| Formula | Symmetry | Case | Method | Remark | Calculated E<sub>gap</sub> [eV] |
|---|---|---|---|---|---|
| Hf<sub>2</sub>V<sub>4</sub>Fe<sub>3</sub>C<sub>3</sub> | C2/c, monoclinic | - | DFT (r2SCAN) | - | 0.00 |
| Ta6C3N | R3 | - | DFT (r2SCAN) | - | 0.00 |
| Sn<sub>x</sub>Ti<sub>1−x</sub>Se<sub>2</sub> (x = 0.758) | P-3m1, trigonal | substitutionally disordered alloy | hybrid DFT (HSE06) | - | 0.84 |
| Al<sub>3.467</sub>Y<sub>0.533</sub>C<sub>3</sub> | R-3m, rhombohedral | substitutionally disordered alloy | hybrid DFT (HSE06) | The cell didn't keep the structure that is given, since its atoms moved up to 1.5 Å from their sites, so its values are those of a distorted form | 1.97 |